Computed values

Crystal & Symmetry & System & Method & Remark & Result \\
\hline
monoclinic HfO₂ & - & nearest-neighbor Nᵢ–Si_Hf pair, charge +2, spin 1/2, about C1 symmetry, nucleus: O with 1 N at 1.30 Å and 2 Hf at 2.18 to 2.41 Å, 1.3 Å from the atom with the most spin & HSE06 hybrid DFT & - & isotropic hyperfine parameter a for ¹⁷O -22.1 MHz; uniaxial hyperfine constant b of the oxygen-17 nucleus (A∥ = a + 2b) -37.4 MHz; nuclear quadrupole coupling constant of ¹⁷O -12.6 MHz; electric field gradient asymmetry parameter 0.29; atomic spin population (Voronoi partitioning) 0.204 electrons; s-orbital spin population in the atom's PAW sphere 0.004 electrons \\
alpha-Al₂O₃ & R-3c & point defect Rh_Al, charge -3, spin 1/2, about C1 symmetry, nucleus: O with 3 Al at 1.81 to 1.83 Å and 1 Rh at 2.05 Å, 2.05 Å from the atom with the most spin & r²SCAN on HSE06 geometries & this charge is never the stable one; in a test radical the isotropic part was over 25% off the all-electron value & isotropic hyperfine parameter a for ¹⁷O -6.13 MHz; uniaxial hyperfine constant b of the oxygen-17 nucleus (A∥ = a + 2b) -5.87 MHz \\
HfZrO₄ & Pc & nearest-neighbor Hᵢ–La_Hf pair, polar orthorhombic phase, Hf and Zr in alternate (001) planes, charge -1, spin 1/2, about C1 symmetry, nucleus: O with 1 H at 1.02 Å, 1 Hf at 2.09 Å, 1 Zr at 2.22 Å and 1 La at 2.48 Å, 3.51 Å from the atom with the most spin & r²SCAN on HSE06 geometries & this charge is never the stable one; in a test radical the isotropic part was over 25% off the all-electron value & isotropic hyperfine parameter a for ¹⁷O -77.7 MHz; uniaxial hyperfine constant b of the oxygen-17 nucleus (A∥ = a + 2b) -11.6 MHz \\
baddeleyite (ZrO₂) & - & point defect In_Zr, charge 0, spin 1/2, about C1 symmetry, nucleus: O with 2 Zr at 2.09 to 2.13 Å and 1 O at 2.33 Å, with the most spin & HSE06 hybrid DFT & a lower, rearranged state exists & isotropic hyperfine parameter a for ¹⁷O -46.9 MHz; uniaxial hyperfine constant b of the oxygen-17 nucleus (A∥ = a + 2b) -101 MHz; nuclear quadrupole coupling constant of ¹⁷O -12.1 MHz; electric field gradient asymmetry parameter 0.28; atomic spin population (Voronoi partitioning) 0.655 electrons; s-orbital spin population in the atom's PAW sphere 0.011 electrons \\
cubic MgO & Fm-3m & nearest-neighbor v_O–Ga_Mg pair, charge 0, spin 1/2, about C4v symmetry, nucleus: O with 6 Mg at 2.10 to 2.11 Å, 4.51 Å from the atom with the most spin, mean of 4 alike & PBEsol on HSE06 geometries & - & isotropic hyperfine parameter a for ¹⁷O -26.8 MHz; uniaxial hyperfine constant b of the oxygen-17 nucleus (A∥ = a + 2b) -2.80 MHz; atomic spin population (Voronoi partitioning) 0.023 electrons \\
beta-Ga₂O₃ & - & nearest-neighbor Zn_Ga–Mg_Ga pair, charge 0, spin 1, on the Ga site with 4 O at a mean 1.84 Å and the Ga site with 6 O at a mean 2.00 Å, about C1 symmetry, nucleus: O with 3 Ga at 1.87 to 2.00 Å, 3.97 Å from the atom with the most spin & r²SCAN on HSE06 geometries & the ground state is unsure; in a test radical the isotropic part was over 25% off the all-electron value & isotropic hyperfine parameter a for ¹⁷O -26.5 MHz; uniaxial hyperfine constant b of the oxygen-17 nucleus (A∥ = a + 2b) -19.0 MHz \\